Computed values

We ran r²SCAN on ZrAl3-type Pd3Mn (biaxial ε_∥ = +2%, (100) plane) and found that its total magnetic moment per atom is 1.2 μB/atom. When GdCoPb5 intermetallic (P4/mmm) (biaxial ε_∥ = -1%, (001) plane) is calculated with r²SCAN, the total magnetic moment per atom is 1.2 μB/atom. We ran GGA-PBEsol on HgMnTe2 (mercury manganese telluride) (P3m1) (remark: not the ground state) and found that its total magnetic moment per atom is 1.2 μB/atom. When cobalt(II) metaphosphate (P-31m) (constrained to the CoAs2O6 lattice) is calculated with GGA-PBEsol, the total magnetic moment per atom is 0.3 μB/atom. We ran GGA-PBEsol on Ca3FeNb2O9 (P-3m1) (at 12 GPa) (remark: doubtful: the cells may be in different spin or electronic states, so their differences needn't come from the stated change) and found that its total magnetic moment per atom is 0.0 μB/atom. When Nb2VS2Se4 (P3m1) is calculated with rev-vdW-DF2, the total magnetic moment per atom is 0.1 μB/atom. When WFe2Ni5 intermetallic (I4/mmm) is calculated with GGA-PBEsol, the total magnetic moment per atom is 0.7 μB/atom. When Mn2Mg2S3Te (Cm) (magnetic ordering: 120° spiral) is calculated with LDA, the total magnetic moment per atom is 0.0 μB/atom.